Computed values

In5N2PAs2 in R3m (+1.6% biaxial strain in the (0001) plane) was studied in HSE06, where its near-Fermi-level density of states (DOS, window half-width ≈ 0.2 eV) equals 0.061 states/eV per atom, its ΔE vs. the undeformed cell equals 4.684 meV per atom and its average of the two in-plane principal stresses (tension taken as positive) equals 2.095 GPa.

IrPt3Rh4 in R-3m (at 4.5 GPa) was studied in HSE03, where its average volume per atom equals 14.0 Å³/atom.